Computed values

Crystal; Symmetry; Theory; Theoretical direct band gap [eV]
Na3WO4Cl; P4/nmm; optB86b-vdW; 4.69